Computed values

amorphous mixed oxide of indium, gallium and zinc in the atomic proportions 1:1:4, O atom (bonded to 1 In and 2 Zn; 2.72 Å from the defect) at interstitial H (charge +1; as a hydroxyl; nearest metals Zn at 2.4 Å, Ga at 2.4 Å, Zn at 2.6 Å, In at 2.7 Å and Ga at 3.3 Å); LAK on r2SCAN geometries (remark: such values missed their lab check; a learned potential made the glass; includes a lasting rearrangement of the glass); C_Q(¹⁷O): 3.40 MHz
amorphous In-Ga oxide (In:Ga = 2:1), O atom (bonded to 2 In and 1 Ga; 3.97 Å from the defect) at an O vacancy (charge 0; the missing O was bonded to 4 In; nearest metals In at 1.8 Å, In at 2.1 Å, In at 2.3 Å, In at 2.7 Å and Ga at 3.7 Å); LAK on r2SCAN geometries (remark: such values missed their lab check; a learned potential made the glass); C_Q(¹⁷O): 4.77 MHz
amorphous In-Zn oxide (In:Zn = 1:5), O atom (bonded to 4 Zn; 2.66 Å from the defect) at interstitial H (charge -1; as a hydroxyl; nearest metals Zn at 2.4 Å, Zn at 2.4 Å, Zn at 2.5 Å, Zn at 2.6 Å and Zn at 2.6 Å); HSE06 on r2SCAN geometries (remark: such values missed their lab check; a learned potential made the glass; it may ionize in a larger cell; metals trap two of the electrons, and in HSE06 such forms are almost never as stable as charge +1; includes a lasting rearrangement of the glass); C_Q(¹⁷O): -1.73 MHz
amorphous In-Ga oxide (In:Ga = 1:2), O atom (bonded to 3 In and 1 Ga; 3.06 Å from the defect) at interstitial H (charge +1; as a hydroxyl; nearest metals Ga at 2.5 Å, In at 2.6 Å, Ga at 2.7 Å, Ga at 2.8 Å and In at 3.2 Å); HSE06 on r2SCAN geometries (remark: such values missed their lab check; a learned potential made the glass); C_Q(¹⁷O): 1.59 MHz